Relaxed structures from a DFT study of interstitial Ru at the 90° Shockley partial in Si (Fd-3m)

They can include metastable forms and reference structures, such as a clean host or a free molecule. Learned potentials proposed many of the starting structures, and made any amorphous part.

The defect in the dipole's cell (RuSi576), relaxed in r2SCAN:
577
Lattice="18.8433 -18.9121 -0.0004 21.0148 18.9121 -0.0003 0 0 15.3992" pbc="T T T"
Si 16.451 -12.99 0.046
Si 23.082 -12.991 0.044
Si 18.668 -12.203 0.039
Si 25.255 -12.157 0.036
Si 11.932 -9.843 0.031
Si 14.172 -9.045 -0.002
Si 7.476 -6.653 0.05
Si 9.707 -5.785 0.046
Si 30.731 5.799 0.019
Si 32.957 6.671 0.046
Si 26.257 9.059 0.002
Si 28.495 9.86 0.03
Si 15.162 12.173 0.027
Si 21.752 12.213 0.036
Si 17.337 13.003 0.038
Si 23.967 13.001 0.046
Si 21.004 -16.151 0.101
Si 16.545 -15.35 0.089
Si 9.697 -3.369 0.067
Si 31.729 -2.76 0.093
Si 5.065 -2.746 0.107
Si 35.345 2.755 0.111
Si 8.647 2.897 0.128
Si 30.756 3.384 0.104
Si 4.338 3.568 0.101
Si 17.238 15.355 0.094
Si 23.868 15.36 0.09
Si 19.414 16.162 0.095
Si 37.93 -0.393 0.178
Si 2.476 0.403 0.19
Si 35.666 0.401 0.247
Si 4.735 -0.391 0.259
Si 9.092 0.619 0.532
Si 31.043 -0.523 0.602
Si 11.362 0.628 1.422
Si 28.934 -0.703 1.711
Si 15.748 -0.396 1.69
Si 24.695 0.398 1.707
Si 26.377 -3.635 1.826
Si 13.151 -3.472 1.823
Si 19.908 -3.54 1.827
Si 28.577 -2.985 1.842
Si 15.453 -2.741 1.818
Si 22.147 -2.737 1.818
Si 22.426 -0.388 1.76
Si 18.011 0.393 1.753
Si 18.288 2.742 1.812
Si 24.975 2.746 1.828
Si 11.776 2.91 1.783
Si 20.524 3.549 1.827
Si 13.991 3.595 1.8
Si 14.053 5.934 1.84
Si 21.938 -9.854 1.918
Si 15.297 -9.833 1.929
Si 28.52 -9.794 1.864
Si 17.529 -9.052 1.917
Si 24.132 -9.054 1.909
Si 30.733 -6.781 1.859
Si 17.563 -6.689 1.875
Si 24.144 -6.716 1.87
Si 26.344 -5.961 1.851
Si 13.087 -5.853 1.878
Si 19.796 -5.9 1.867
Si 32.899 -5.941 1.937
Si 27.27 3.491 1.881
Si 20.632 5.908 1.864
Si 27.342 5.87 1.89
Si 29.604 6.62 1.948
Si 16.259 6.703 1.861
Si 22.865 6.701 1.876
Si 9.686 6.801 1.858
Si 16.28 9.048 1.898
Si 22.899 9.064 1.914
Si 11.903 9.814 1.862
Si 18.476 9.854 1.912
Si 25.13 9.85 1.929
Si 17.687 -16.144 2.021
Si 19.886 -15.352 2.017
Si 13.095 -13.006 1.982
Si 19.781 -12.998 1.97
Si 15.322 -12.203 1.967
Si 21.978 -12.206 1.963
Si 10.816 -9.022 1.957
Si 10.829 -6.617 1.959
Si 6.319 -5.884 1.979
Si 32.829 -3.593 1.988
Si 6.246 -3.512 2.018
Si 34.976 -2.749 2.023
Si 8.467 -2.647 2.027
Si 5.438 2.77 2.036
Si 34.195 3.539 2.031
Si 7.567 3.662 2.04
Si 7.508 5.994 1.967
Si 29.614 9.031 1.951
Si 18.439 12.209 1.954
Si 25.107 12.221 1.965
Si 20.637 13.004 1.965
Si 20.531 15.361 2.011
Si 22.729 16.154 2.021
Si 1.403 -0.399 2.106
Si 39.006 0.408 2.098
Si 31.977 2.69 2.059
Si 34.586 -0.407 2.183
Si 5.806 0.423 2.206
Si 32.299 0.343 2.345
Si 8.086 -0.31 2.39
Si 12.377 -0.304 3.418
Si 25.706 -0.405 3.646
Si 27.974 0.31 3.593
Si 14.672 0.405 3.591
Si 16.556 -3.538 3.749
Si 18.819 -2.751 3.749
Si 25.406 -2.753 3.745
Si 12.027 -2.645 3.74
Si 19.088 -0.4 3.685
Si 21.345 0.407 3.691
Si 14.999 2.748 3.717
Si 21.609 2.759 3.75
Si 17.222 3.535 3.74
Si 10.773 3.759 3.733
Si 18.637 -9.842 3.848
Si 25.222 -9.83 3.839
Si 20.851 -9.051 3.839
Si 27.419 -9.056 3.795
Si 14.17 -9.045 3.849
Si 14.2 -6.664 3.808
Si 20.88 -6.693 3.8
Si 27.42 -6.738 3.78
Si 29.643 -6.075 3.787
Si 16.455 -5.9 3.795
Si 23.093 -5.893 3.792
Si 29.641 -3.777 3.768
Si 23.189 -3.537 3.759
Si 28.398 2.652 3.782
Si 23.87 3.547 3.757
Si 17.326 5.89 3.777
Si 23.971 5.911 3.796
Si 10.779 6.064 3.771
Si 12.999 6.741 3.769
Si 19.54 6.698 3.792
Si 26.224 6.683 3.816
Si 13 9.061 3.788
Si 19.572 9.056 3.83
Si 15.193 9.848 3.819
Si 21.786 9.851 3.843
Si 21.005 -16.152 3.95
Si 16.559 -15.347 3.943
Si 16.456 -12.987 3.898
Si 23.081 -12.994 3.894
Si 18.671 -12.202 3.89
Si 25.254 -12.162 3.887
Si 11.931 -9.844 3.883
Si 7.476 -6.654 3.897
Si 9.707 -5.784 3.896
Si 9.697 -3.368 3.917
Si 31.76 -2.874 3.945
Si 30.726 3.392 3.934
Si 30.716 5.804 3.896
Si 32.95 6.669 3.902
Si 26.255 9.063 3.851
Si 28.496 9.858 3.876
Si 15.158 12.188 3.854
Si 21.755 12.211 3.882
Si 17.337 13.005 3.882
Si 23.969 13.001 3.894
Si 17.237 15.358 3.934
Si 23.872 15.36 3.936
Si 19.414 16.163 3.942
Si 5.068 -2.745 3.954
Si 37.933 -0.393 4.026
Si 2.482 0.404 4.034
Si 35.365 2.761 3.962
Si 8.646 2.898 3.977
Si 4.338 3.567 3.951
Si 4.739 -0.39 4.105
Si 35.671 0.402 4.082
Si 31.317 -0.594 4.338
Si 9.089 0.619 4.382
Si 11.36 0.628 5.271
Si 29.081 -0.622 5.368
Si 15.751 -0.395 5.541
Si 22.397 -0.387 5.625
Si 18.016 0.394 5.607
Si 24.648 0.407 5.583
Si 11.776 2.91 5.632
Si 13.991 3.595 5.649
Si 28.519 -9.803 5.716
Si 30.74 -6.802 5.718
Si 17.559 -6.691 5.727
Si 24.163 -6.696 5.721
Si 13.088 -5.851 5.728
Si 19.791 -5.901 5.72
Si 26.369 -5.928 5.701
Si 26.432 -3.59 5.67
Si 13.152 -3.471 5.673
Si 19.897 -3.542 5.683
Si 28.649 -2.909 5.664
Si 15.454 -2.74 5.669
Si 22.13 -2.737 5.68
Si 18.287 2.744 5.664
Si 24.967 2.752 5.68
Si 20.522 3.549 5.679
Si 27.266 3.493 5.698
Si 14.053 5.934 5.688
Si 20.631 5.909 5.714
Si 27.336 5.873 5.738
Si 16.26 6.699 5.702
Si 22.863 6.701 5.726
Si 9.685 6.794 5.71
Si 16.283 9.042 5.732
Si 11.905 9.797 5.718
Si 13.093 -13.013 5.831
Si 19.787 -12.993 5.821
Si 15.32 -12.206 5.817
Si 21.984 -12.199 5.814
Si 15.295 -9.836 5.779
Si 21.946 -9.845 5.769
Si 17.526 -9.054 5.768
Si 10.815 -9.019 5.808
Si 24.142 -9.04 5.759
Si 10.829 -6.615 5.809
Si 32.916 -5.984 5.795
Si 6.317 -5.882 5.827
Si 32.853 -3.65 5.849
Si 7.506 5.989 5.818
Si 29.593 6.642 5.805
Si 29.609 9.044 5.806
Si 22.897 9.065 5.764
Si 18.478 9.852 5.757
Si 25.127 9.854 5.779
Si 18.443 12.206 5.797
Si 25.105 12.224 5.815
Si 20.64 13.002 5.81
Si 17.699 -16.141 5.873
Si 19.894 -15.348 5.869
Si 6.244 -3.51 5.867
Si 34.984 -2.76 5.87
Si 8.465 -2.646 5.878
Si 39.024 0.412 5.937
Si 31.961 2.662 5.877
Si 5.435 2.768 5.887
Si 34.182 3.527 5.871
Si 7.565 3.658 5.891
Si 20.539 15.358 5.854
Si 22.734 16.153 5.867
Si 1.414 -0.399 5.95
Si 34.622 -0.411 6.036
Si 5.802 0.421 6.058
Si 8.084 -0.309 6.241
Si 32.339 0.318 6.182
Si 12.377 -0.302 7.267
Si 28.054 0.317 7.332
Si 14.672 0.407 7.44
Si 19.086 -0.399 7.546
Si 25.759 -0.394 7.466
Si 27.421 -9.053 7.644
Si 20.887 -6.689 7.649
Si 27.425 -6.734 7.628
Si 29.644 -6.063 7.63
Si 16.454 -5.9 7.647
Si 23.101 -5.886 7.641
Si 29.653 -3.759 7.605
Si 16.554 -3.537 7.603
Si 23.208 -3.529 7.604
Si 18.815 -2.75 7.605
Si 25.431 -2.738 7.586
Si 12.027 -2.644 7.589
Si 21.342 0.409 7.559
Si 28.397 2.664 7.608
Si 14.998 2.75 7.567
Si 21.607 2.761 7.603
Si 17.22 3.542 7.591
Si 23.867 3.552 7.61
Si 10.773 3.755 7.584
Si 17.323 5.9 7.629
Si 23.968 5.915 7.648
Si 10.779 6.06 7.622
Si 12.999 6.734 7.621
Si 19.538 6.7 7.643
Si 13.004 9.052 7.643
Si 16.459 -12.986 7.747
Si 23.082 -12.993 7.745
Si 18.674 -12.2 7.74
Si 25.254 -12.16 7.737
Si 11.931 -9.843 7.731
Si 18.64 -9.84 7.698
Si 25.225 -9.827 7.689
Si 14.171 -9.044 7.699
Si 20.855 -9.047 7.689
Si 14.2 -6.664 7.659
Si 7.473 -6.644 7.747
Si 9.706 -5.782 7.745
Si 30.718 5.809 7.737
Si 26.22 6.688 7.662
Si 32.951 6.671 7.748
Si 19.57 9.058 7.681
Si 26.252 9.067 7.7
Si 15.206 9.812 7.665
Si 21.784 9.852 7.694
Si 28.49 9.873 7.726
Si 15.185 12.137 7.695
Si 21.751 12.213 7.734
Si 17.348 12.994 7.728
Si 23.966 13.001 7.746
Si 21.005 -16.152 7.803
Si 16.559 -15.345 7.79
Si 9.696 -3.367 7.766
Si 31.785 -2.904 7.791
Si 5.064 -2.747 7.806
Si 35.364 2.76 7.804
Si 8.646 2.896 7.828
Si 30.727 3.394 7.757
Si 4.338 3.567 7.803
Si 17.256 15.346 7.774
Si 23.867 15.361 7.789
Si 19.429 16.159 7.785
Si 37.968 -0.394 7.866
Si 2.474 0.402 7.89
Si 35.725 0.406 7.917
Si 4.734 -0.392 7.959
Si 31.324 -0.622 8.129
Si 9.09 0.618 8.233
Si 11.361 0.628 9.122
Si 29.091 -0.602 9.175
Si 15.745 -0.394 9.392
Si 24.716 0.405 9.428
Si 26.376 -5.919 9.548
Si 26.45 -3.578 9.516
Si 13.15 -3.47 9.523
Si 19.909 -3.538 9.532
Si 28.669 -2.89 9.507
Si 15.45 -2.739 9.519
Si 22.148 -2.732 9.527
Si 22.442 -0.384 9.473
Si 18.006 0.397 9.458
Si 18.285 2.747 9.514
Si 24.976 2.755 9.526
Si 11.776 2.909 9.483
Si 27.268 3.498 9.534
Si 13.991 3.594 9.501
Si 20.521 3.552 9.53
Si 14.054 5.933 9.542
Si 15.297 -9.835 9.628
Si 21.949 -9.843 9.618
Si 28.52 -9.801 9.565
Si 17.529 -9.052 9.618
Si 24.145 -9.035 9.609
Si 30.74 -6.792 9.564
Si 17.564 -6.689 9.576
Si 24.17 -6.69 9.569
Si 32.939 -6.04 9.621
Si 13.086 -5.85 9.578
Si 19.798 -5.897 9.57
Si 20.629 5.911 9.566
Si 27.336 5.877 9.58
Si 16.259 6.704 9.562
Si 22.862 6.704 9.577
Si 29.589 6.656 9.639
Si 9.685 6.795 9.559
Si 16.28 9.048 9.601
Si 22.896 9.067 9.616
Si 29.606 9.053 9.649
Si 11.903 9.805 9.566
Si 18.477 9.851 9.612
Si 25.127 9.853 9.63
Si 17.69 -16.143 9.725
Si 19.889 -15.35 9.72
Si 13.096 -13.011 9.677
Si 19.786 -12.993 9.671
Si 15.322 -12.206 9.665
Si 21.984 -12.198 9.664
Si 10.815 -9.018 9.656
Si 10.828 -6.614 9.659
Si 6.316 -5.882 9.68
Si 32.909 -3.728 9.652
Si 6.243 -3.51 9.719
Si 35.007 -2.772 9.705
Si 8.465 -2.647 9.728
Si 31.961 2.67 9.702
Si 5.437 2.768 9.738
Si 34.183 3.529 9.716
Si 7.566 3.659 9.741
Si 7.507 5.991 9.668
Si 18.44 12.205 9.654
Si 25.104 12.223 9.666
Si 20.637 13.003 9.666
Si 20.53 15.359 9.712
Si 22.728 16.153 9.723
Si 1.405 -0.4 9.811
Si 34.668 -0.419 9.847
Si 39.009 0.409 9.803
Si 32.416 0.328 9.894
Si 5.802 0.421 9.908
Si 8.084 -0.31 10.091
Si 12.375 -0.303 11.118
Si 28.137 0.329 11.207
Si 25.819 -0.389 11.329
Si 14.669 0.406 11.292
Si 16.555 -3.537 11.449
Si 18.817 -2.749 11.449
Si 25.448 -2.728 11.434
Si 12.026 -2.644 11.44
Si 19.09 -0.398 11.386
Si 21.349 0.409 11.394
Si 14.998 2.749 11.418
Si 28.393 2.682 11.449
Si 21.611 2.761 11.45
Si 17.22 3.54 11.443
Si 10.773 3.757 11.434
Si 18.64 -9.841 11.547
Si 25.227 -9.824 11.538
Si 14.171 -9.043 11.548
Si 20.856 -9.046 11.538
Si 27.423 -9.05 11.492
Si 14.2 -6.663 11.507
Si 20.892 -6.687 11.498
Si 27.43 -6.73 11.474
Si 29.644 -6.044 11.477
Si 16.455 -5.899 11.495
Si 23.108 -5.88 11.49
Si 29.675 -3.737 11.453
Si 23.222 -3.523 11.453
Si 23.872 3.551 11.456
Si 17.324 5.897 11.483
Si 23.971 5.914 11.497
Si 10.78 6.062 11.472
Si 12.998 6.74 11.471
Si 19.539 6.7 11.495
Si 26.224 6.683 11.511
Si 13.001 9.06 11.493
Si 19.57 9.059 11.534
Si 26.254 9.063 11.55
Si 15.197 9.837 11.533
Si 21.785 9.852 11.546
Si 16.545 -15.353 11.642
Si 16.455 -12.992 11.596
Si 23.083 -12.991 11.595
Si 18.671 -12.202 11.59
Si 25.255 -12.158 11.587
Si 11.933 -9.842 11.58
Si 7.474 -6.65 11.6
Si 9.706 -5.784 11.596
Si 9.695 -3.368 11.617
Si 31.862 -3.01 11.579
Si 30.703 3.436 11.564
Si 30.716 5.835 11.564
Si 32.954 6.673 11.595
Si 28.493 9.864 11.579
Si 15.165 12.172 11.58
Si 21.752 12.213 11.586
Si 17.34 12.997 11.585
Si 23.967 13 11.597
Si 17.238 15.348 11.638
Si 23.868 15.36 11.641
Si 19.413 16.162 11.647
Si 21.005 -16.151 11.652
Si 5.065 -2.746 11.657
Si 31.485 -0.742 11.74
Si 37.931 -0.394 11.735
Si 2.478 0.404 11.742
Si 35.344 2.751 11.661
Si 8.647 2.897 11.678
Si 4.338 3.568 11.652
Si 4.736 -0.391 11.81
Si 35.663 0.394 11.794
Si 9.089 0.619 12.082
Si 29.419 -0.56 12.951
Si 11.36 0.628 12.973
Si 15.749 -0.395 13.24
Si 22.428 -0.386 13.312
Si 18.012 0.395 13.304
Si 24.696 0.405 13.25
Si 11.776 2.91 13.333
Si 28.52 -9.798 13.415
Si 30.732 -6.782 13.415
Si 17.56 -6.692 13.424
Si 24.186 -6.675 13.417
Si 13.087 -5.851 13.427
Si 19.794 -5.9 13.416
Si 26.397 -5.892 13.394
Si 13.151 -3.471 13.372
Si 19.905 -3.541 13.376
Si 26.501 -3.543 13.353
Si 28.723 -2.8 13.36
Si 15.453 -2.74 13.368
Si 22.142 -2.735 13.368
Si 18.288 2.745 13.364
Si 24.975 2.752 13.376
Si 27.271 3.491 13.39
Si 13.991 3.596 13.351
Si 20.525 3.55 13.378
Si 14.053 5.934 13.391
Si 20.632 5.909 13.415
Si 27.337 5.87 13.433
Si 16.258 6.704 13.412
Si 22.865 6.701 13.427
Si 9.686 6.798 13.409
Si 11.902 9.813 13.416
Si 13.085 -13.027 13.528
Si 19.787 -12.991 13.52
Si 15.313 -12.215 13.513
Si 21.986 -12.193 13.513
Si 15.292 -9.841 13.477
Si 21.954 -9.836 13.467
Si 17.525 -9.056 13.466
Si 10.816 -9.021 13.506
Si 24.152 -9.024 13.457
Si 10.829 -6.616 13.508
Si 32.908 -5.969 13.515
Si 6.317 -5.883 13.53
Si 31.915 2.651 13.467
Si 7.508 5.992 13.517
Si 29.596 6.635 13.493
Si 16.28 9.048 13.452
Si 29.611 9.04 13.504
Si 22.898 9.065 13.466
Si 25.13 9.85 13.48
Si 18.476 9.854 13.463
Si 18.438 12.209 13.507
Si 25.106 12.221 13.517
Si 20.636 13.004 13.516
Si 17.69 -16.141 13.572
Si 19.889 -15.347 13.568
Si 32.838 -3.633 13.589
Si 6.244 -3.511 13.569
Si 34.981 -2.768 13.576
Si 8.465 -2.647 13.578
Si 32.328 0.312 13.583
Si 5.437 2.769 13.587
Si 34.155 3.506 13.58
Si 7.566 3.66 13.59
Si 20.53 15.359 13.563
Si 22.728 16.153 13.572
Si 1.404 -0.399 13.658
Si 39.008 0.41 13.651
Si 34.593 -0.429 13.756
Si 5.803 0.422 13.759
Si 8.084 -0.31 13.942
Ru 30.205 1.038 14.505
Si 12.377 -0.304 14.967
Si 25.763 -0.42 15.144
Si 14.671 0.405 15.139
Si 19.09 -0.4 15.235
Si 21.348 0.407 15.241
Si 27.422 -9.044 15.34
Si 20.885 -6.692 15.344
Si 27.426 -6.723 15.325
Si 29.64 -6.033 15.328
Si 16.455 -5.901 15.344
Si 23.1 -5.892 15.335
Si 29.643 -3.724 15.314
Si 16.556 -3.538 15.299
Si 23.208 -3.536 15.292
Si 18.819 -2.751 15.298
Si 25.436 -2.761 15.272
Si 12.027 -2.645 15.289
Si 28.024 0.326 15.267
Si 14.999 2.749 15.267
Si 28.381 2.701 15.338
Si 21.613 2.759 15.3
Si 17.221 3.539 15.291
Si 23.875 3.547 15.307
Si 10.773 3.758 15.283
Si 17.324 5.896 15.331
Si 23.973 5.911 15.347
Si 10.779 6.063 15.322
Si 12.998 6.74 15.32
Si 19.539 6.7 15.344
Si 13 9.061 15.34
Si 18.637 -9.843 15.396
Si 25.226 -9.823 15.386
Si 20.852 -9.05 15.386
Si 14.201 -6.665 15.356
Si 26.228 6.677 15.365
Si 19.571 9.058 15.383
Si 15.196 9.838 15.381
Si 21.785 9.852 15.395
